When an N atom (bonded to N and O) of intact adsorbed N2O on clean monoclinic HfO$_{2}$(001) surface (adsorbed at an areal density of 0.95/nm²) is calculated with r2SCAN on r2SCAN+rVV10 geometries (remark: the surface is metastable, as it has a lower form), the ground-state Bader charge of N is 0.23 e. We ran DFT (r2SCAN) on a H$_\text{i}$-V$_\text{N}$ pair in gallium nitride (GaN) (charge +2, atom: N with 4 Ga at 1.88 to 2.00 Å, 3.2 Å from the defect) (remark: the H fills the vacancy) and found that its ground-state Bader charge of N is -1.60 e and its N Bader charge variation ΔQ with respect to the perfect lattice is 0.01 e. When a surface N atom (bonded to 5 Ti, and to Si of the adsorbate; 0.1 Å above the adsorbate-free surface's top heavy atom) beside the adsorbed product of the step SiCl3* → SiCl2* + Cl* (earlier: Si2Cl6 dissociates at its bond to SiCl3; SiCl3 = trichlorosilyl) on bare TiN(100) (coverage 0.86 per nm²) is calculated with r2SCAN on r2SCAN+rVV10 geometries (remark: the program warned about the relaxation's electronic state; the product may have lower forms), the ground-state Bader charge of N is -2.00 e and the Bader charge on core-ionised N, counting the hole's positive charge is -1.62 e. When an N atom (bonded to 3 C, and to Zr of the surface) of intact adsorbed NMe3 on clean monoclinic ZrO$_{2}$(-111) surface (adsorbed at an areal density of 0.75/nm²) is calculated with r2SCAN on r2SCAN+rVV10 geometries, the ground-state Bader charge of N is -1.16 e, the Bader charge on core-ionised N, counting the hole's positive charge is -1.15 e and the Bader electrons gained by the adsorbate upon core-hole creation (overestimates the charge transfer) is 0.16. When a surface N atom (bonded to 3 Al, and to Al of the adsorbate; level with the adsorbate-free surface's top heavy atom; one of 2 alike) beside reacted AlEt3 (split into C4H10Al (on Al and N) and C2H5 (on Al)) on bare AlN(10-10) (coverage 1.08 per nm²) is calculated with r2SCAN on r2SCAN+rVV10 geometries (remark: other products may be lower), the ground-state Bader charge of N is -2.40 e, the Bader charge on core-ionised N, counting the hole's positive charge is -1.77 e and the initial-state N 1s CLS range over like atoms (max − min) is 0.23 eV.